Task: estimate the HSE12s result for a (001) slab of BBrMg₂N₂ (C2/c, #15) (film 12.2 angstroms in thickness).
Answer: calculated electronic band gap 4.30 eV

Q: What does r²SCAN+D3(BJ) give for Ga₄SSe₃ (Cm, #8)?
A: The calculated electronic band gap is 1.55 eV.

Q: What does DFT-r2SCAN give for a (11-20) slab of intermetallic BaPdCuGa (R3m, #160) (film 6.6 angstroms in thickness)?
A: The calculated electronic band gap is 0.00 eV.

Q: What does DFT (LDA) give for NbMoSe3Te (Pmn21)?
A: The calculated electronic band gap is 0.00 eV.

Task: estimate the r²SCAN+D4 result for a (110) slab of BrI₂La (P2₁/m, #11) (film 11.6 angstroms in thickness).
Answer: calculated electronic band gap 2.60 eV

Task: estimate the r²SCAN+SOC result for the (110) surface of NbW2Mo (F-43m) (9.0 Å film).
Answer: calculated electronic band gap 0.00 eV

Task: estimate the DFT-HSE06 result for a (100) slab of potassium copper oxide (KCuO₂) (Cmcm, #63) (film 4.5 angstroms in thickness).
Answer: calculated electronic band gap 3.09 eV

Task: estimate the HISS result for a (110) slab of BCuO₂ (I-42d, #122) (film 15.2 angstroms in thickness).
Answer: calculated electronic band gap 3.97 eV

Task: estimate the DFT-PBEsol result for a (100) slab of intermetallic BaIn₂Ga₂ (I4/mmm, #139) (film 9.5 angstroms in thickness).
Answer: calculated electronic band gap 0.00 eV

Q: What does AM05 give for BiCHf₂ (P6₃/mmc, #194)?
A: The calculated electronic band gap is 0.00 eV.

Q: What does DFT-HSE06 give for a (100) slab of HgS₄SeZn₄ (Imm2, #44) (film 3.9 angstroms in thickness)?
A: The calculated electronic band gap is 2.99 eV.

Task: estimate the DFT-HSE06 result for a (100) slab of ClI₄Rb₅ (Immm, #71) (film 10.0 angstroms in thickness).
Answer: calculated electronic band gap 4.44 eV